DFT results

HSE06+SOC run on KNaMnH6 in P42/mmc (remark: doubtful: it includes the strain energy of another functional's geometry) finished: energy relative to the ordered F-43m structure = 0.643 meV atom⁻¹
SCAN run on ZrIrCuAl in P-43m (remark: doubtful: it includes the strain energy of another functional's geometry) finished: energy relative to the ordered F-43m structure = 67.93 meV atom⁻¹
vdW-DF-cx run on BaPbHfNbO6 in P4/nmm (remark: doubtful: it includes the strain energy of another functional's geometry) finished: energy relative to the ordered F-43m structure = 3.997 meV atom⁻¹
HSE06 hybrid DFT run on KRbNaHoF6 in P4_2/mmc (remark: doubtful: it includes the strain energy of another functional's geometry) finished: energy relative to the ordered F-43m structure = 57.30 meV atom⁻¹
optB86b-vdW run on ZrAuIn in P-43m (remark: doubtful: it includes the strain energy of another functional's geometry) finished: energy relative to the ordered F-43m structure = 267.5 meV atom⁻¹
HSEsol run on PdAgZnAl in P-43m (remark: doubtful: it includes the strain energy of another functional's geometry) finished: energy relative to the ordered F-43m structure = -10.29 meV atom⁻¹
HSE06 hybrid DFT run on ZrNH in P4/nmm (remark: doubtful: it includes the strain energy of another functional's geometry) finished: energy relative to the ordered F-43m structure = 179.5 meV atom⁻¹
SevenNet-l3i5 (machine-learned potential) run on BaSrHgGe in P4/nmm finished: energy relative to the ordered F-43m structure = 38.30 meV atom⁻¹
r2SCAN meta-GGA run on CsRbHgTe in P4/nmm finished: energy relative to the ordered F-43m structure = -11.08 meV atom⁻¹
HSE06 hybrid DFT run on RuFeCoGa in P42/mmc (remark: doubtful: it includes the strain energy of another functional's geometry) finished: energy relative to the ordered F-43m structure = -41.52 meV atom⁻¹
SCAN run on LiScPdGe in P-43m (remark: doubtful: it includes the strain energy of another functional's geometry) finished: energy relative to the ordered F-43m structure = 261.0 meV atom⁻¹
MS-B86bl run on NbCoNiAl in P4_2/mmc (remark: doubtful: it includes the strain energy of another functional's geometry) finished: energy relative to the ordered F-43m structure = -26.17 meV atom⁻¹